* w-aluminum nitride, As_N: r2SCAN r_min(As–N), charge state q = +6 1.87 Å, magnitude of the As displacement from its lattice site for defect charge +6 1.44 Å, r_min(As–Al), charge state q = +2 2.29 Å, magnitude of the As displacement from its lattice site for defect charge +2 0.18 Å, r_min(As–Al), charge state q = 0 2.21 Å, magnitude of the As displacement from its lattice site for defect charge 0 0.04 Å
* tantalum(V) nitride [Cmcm], As_i: r2SCAN r_min(As–N), charge state q = +3 1.90 Å, r_min(As–N), charge state q = +1 2.01 Å, r_min(As–N), charge state q = -1 2.04 Å
* ScAl7N8 [Cm], As on N's site, an ordered alloy, on the 2a site with 4 Al neighbours at a mean 1.94 Å: HSE06 r_min(As–N), charge state q = +6 1.84 Å, magnitude of the As displacement from its lattice site for defect charge +6 1.46 Å, r_min(As–Al), charge state q = +2 2.35 Å, magnitude of the As displacement from its lattice site for defect charge +2 0.16 Å, r_min(As–Al), charge state q = +1 2.31 Å, magnitude of the As displacement from its lattice site for defect charge +1 0.09 Å
* α-silicon nitride, As_N, Wyckoff position 6c, coordinated by 3 Si at an average distance of 1.73 Å: HSE06 (remark: this charge state isn't settled) r_min(As–N), charge state q = +2 2.10 Å, magnitude of the As displacement from its lattice site for defect charge +2 1.04 Å, r_min(As–Si), charge state q = +1 2.17 Å, magnitude of the As displacement from its lattice site for defect charge +1 0.63 Å, r_min(As–Si), charge state q = 0 2.15 Å, magnitude of the As displacement from its lattice site for defect charge 0 0.78 Å
* Si2ON2 [Cmc21], As on O's site: HSE06 r_min(As–N), charge state q = +3 2.09 Å, magnitude of the As displacement from its lattice site for defect charge +3 2.06 Å, r_min(As–N), charge state q = +2 2.19 Å, magnitude of the As displacement from its lattice site for defect charge +2 1.31 Å, r_min(As–Si), charge state q = +1 2.22 Å, magnitude of the As displacement from its lattice site for defect charge +1 1.11 Å
* silicon carbodiimide nitride [Aea2], As_Si: DD-RSH-CAM (remark: this charge state isn't settled) r_min(As–N), charge state q = +1 1.73 Å, magnitude of the As displacement from its lattice site for defect charge +1 0.02 Å, r_min(As–N), charge state q = -1 1.88 Å, magnitude of the As displacement from its lattice site for defect charge -1 0.30 Å, r_min(As–N), charge state q = -3 1.90 Å, magnitude of the As displacement from its lattice site for defect charge -3 1.02 Å
* cubic boron nitride, As_B: DD-RSH-CAM r_min(As–N), charge state q = +2 1.72 Å, magnitude of the As displacement from its lattice site for defect charge +2 0.00 Å, r_min(As–N), charge state q = +1 1.76 Å, magnitude of the As displacement from its lattice site for defect charge +1 0.21 Å, r_min(As–N), charge state q = 0 1.79 Å, magnitude of the As displacement from its lattice site for defect charge 0 0.36 Å